Calculations on ScHfZr2N (P4/mmm) with r²SCAN yield a wavelength of the dip in reflectivity of 540 nm and a reflectivity at the bottom of the spectral dip of 42 %. With r²SCAN+rVV10, we obtain for BaPd2Sb (Pmmn) a wavelength of the dip in reflectivity of 400 nm and a reflectivity at the bottom of the spectral dip of 28 %. With r²SCAN, we obtain for Ag2Al3Ba2 (C2/m, No. 12) a wavelength of the dip in reflectivity of 440 nm and a reflectivity at the bottom of the spectral dip of 38 %. Calculations on CNb2SeTe (P3m1, No. 156) with r²SCAN+rVV10 yield a wavelength of the dip in reflectivity of 530 nm and a reflectivity at the bottom of the spectral dip of 39 %. With r²SCAN, we obtain for InPd2Y2 (Cmmm, No. 65) a wavelength of the dip in reflectivity of 510 nm and a reflectivity at the bottom of the spectral dip of 41 %. With r²SCAN, we obtain for CGe2Y4 (Cmce, No. 64) a wavelength of the dip in reflectivity of 430 nm and a reflectivity at the bottom of the spectral dip of 37 %. Calculations on AgMg4Ni (P4/mmm, No. 123) with r²SCAN yield a wavelength of the dip in reflectivity of 720 nm and a reflectivity at the bottom of the spectral dip of 59 %. Calculations on InTiSe2 (R3m) with r²SCAN yield a wavelength of the dip in reflectivity of 470 nm and a reflectivity at the bottom of the spectral dip of 33 %. With r²SCAN, we obtain for IrMg2O8Rh (Cmmm, No. 65) a wavelength of the dip in reflectivity of 400 nm and a reflectivity at the bottom of the spectral dip of 17 %. With r²SCAN+rVV10, we obtain for AsBiGa2 (I-42d, No. 122) a wavelength of the dip in reflectivity of 480 nm and a reflectivity at the bottom of the spectral dip of 40 %. Calculations on Cu2GaInPd2Zr2 (P-4m2, No. 115) with r²SCAN yield a wavelength of the dip in reflectivity of 410 nm and a reflectivity at the bottom of the spectral dip of 39 %. With r²SCAN, we obtain for Zr6Pd5Au (C2/m) a wavelength of the dip in reflectivity of 410 nm and a reflectivity at the bottom of the spectral dip of 34 %. Calculations on AgAuZn5 (Imma, No. 74) with r²SCAN yield a wavelength of the dip in reflectivity of 630 nm and a reflectivity at the bottom of the spectral dip of 61 %. Calculations on ordered IrGe0.5Si0.5 (P2_1/m, No. 11) with r²SCAN yield a wavelength of the dip in reflectivity of 680 nm and a reflectivity at the bottom of the spectral dip of 35 %. With r²SCAN, we obtain for Ba2Pd5Sb (I4mm, No. 107) a wavelength of the dip in reflectivity of 420 nm and a reflectivity at the bottom of the spectral dip of 37 %. With r²SCAN, we obtain for GeLaPRu2 (I4mm, No. 107) a wavelength of the dip in reflectivity of 390 nm and a reflectivity at the bottom of the spectral dip of 39 %. With r²SCAN, we obtain for NiRuCuGe (F-43m) a wavelength of the dip in reflectivity of 460 nm and a reflectivity at the bottom of the spectral dip of 42 %. With r²SCAN, we obtain for Ag3Al2Yb (Cmmm, No. 65) a wavelength of the dip in reflectivity of 480 nm and a reflectivity at the bottom of the spectral dip of 49 %. With r²SCAN, we obtain for AgGdInY (F-43m, No. 216) a wavelength of the dip in reflectivity of 560 nm and a reflectivity at the bottom of the spectral dip of 47 %. Calculations on La3Al3Si2 (Cmcm) with r²SCAN yield a wavelength of the dip in reflectivity of 430 nm and a reflectivity at the bottom of the spectral dip of 44 %. With r²SCAN, we obtain for Ag4CuMg5 (P4/mmm, No. 123) a wavelength of the dip in reflectivity of 660 nm and a reflectivity at the bottom of the spectral dip of 67 %. With r²SCAN+rVV10, we obtain for AsBi2Y3 (I4/mmm, No. 139) a wavelength of the dip in reflectivity of 390 nm and a reflectivity at the bottom of the spectral dip of 38 %. With r²SCAN, we obtain for Ag2Ca4GaZn (R-3m, No. 166) a wavelength of the dip in reflectivity of 550 nm and a reflectivity at the bottom of the spectral dip of 32 %. Calculations on AgNiTe (F-43m, No. 216) with r²SCAN yield a wavelength of the dip in reflectivity of 650 nm and a reflectivity at the bottom of the spectral dip of 25 %. With r²SCAN, we obtain for Ru5Sc4Y (P4/mmm, No. 123) a wavelength of the dip in reflectivity of 660 nm and a reflectivity at the bottom of the spectral dip of 33 %. With r²SCAN, we obtain for Rh2ZnZr2 (Immm, No. 71) a wavelength of the dip in reflectivity of 540 nm and a reflectivity at the bottom of the spectral dip of 46 %. Calculations on NbV2Si (Cmcm) with r²SCAN yield a wavelength of the dip in reflectivity of 460 nm and a reflectivity at the bottom of the spectral dip of 51 %. With r²SCAN, we obtain for AgGa2Pd2Sc (P-3m1, No. 164) a wavelength of the dip in reflectivity of 420 nm and a reflectivity at the bottom of the spectral dip of 40 %. Calculations on AlGeLa (I4_1md, No. 109) with r²SCAN yield a wavelength of the dip in reflectivity of 510 nm and a reflectivity at the bottom of the spectral dip of 42 %. Calculations on La4Pt4Sr (I4/m, No. 87) with r²SCAN yield a wavelength of the dip in reflectivity of 460 nm and a reflectivity at the bottom of the spectral dip of 20 %. With r²SCAN, we obtain for CaGa3Zn2 (P6/mmm, No. 191) a wavelength of the dip in reflectivity of 530 nm and a reflectivity at the bottom of the spectral dip of 63 %. With r²SCAN+rVV10, we obtain for InPY2 (R-3m, No. 166) a wavelength of the dip in reflectivity of 650 nm and a reflectivity at the bottom of the spectral dip of 40 %.